Calculated properties

VHfCAs (P6_3mc, hexagonal) was studied in r2SCAN, where its V NQCC (absolute value) equals 2.15 MHz, its frequency of the uppermost V NQR line equals 0.460 MHz, its principal EFG component V_zz at the C site equals 0.19 ×10²¹ V/m², its EFG asymmetry (C) equals 0.00, its principal EFG component V_zz at the As site equals -7.21 ×10²¹ V/m² and its EFG asymmetry (As) equals 0.00.

HfTaN (P4/nmm) was studied in r2SCAN, where its N NQCC (absolute value) equals 1.00 MHz and its frequency of the uppermost N NQR line equals 0.752 MHz.

Within r2SCAN, ZrZnTe2 (Amm2, orthorhombic) is found to have a Zr NQCC (absolute value) of 12.4 MHz and a frequency of the uppermost Zr NQR line of 3.41 MHz.

MgTa3Ru4 (I4/mmm) was studied in r2SCAN, where its Ru NQCC (absolute value) equals 2.35 MHz and its frequency of the uppermost Ru NQR line equals 0.629 MHz.

BaNi5Ge2 (Immm) was studied in r2SCAN, where its Ge NQCC (absolute value) equals 18.0 MHz and its frequency of the uppermost Ge NQR line equals 2.95 MHz.

MnAs2 (Pnnm) was studied in r2SCAN, where its As NQCC (absolute value) equals 92.7 MHz and its frequency of the uppermost As NQR line equals 49.2 MHz.

EuGe3 (P6_3/mmc, hexagonal) was studied in r2SCAN, where its Ge NQCC (absolute value) equals 31.1 MHz and its frequency of the uppermost Ge NQR line equals 5.17 MHz.

HgSiPH (P3m1) was studied in r2SCAN+rVV10, where its H NQCC (absolute value) equals 0.088 MHz and its frequency of the uppermost H NQR line equals 0.066 MHz.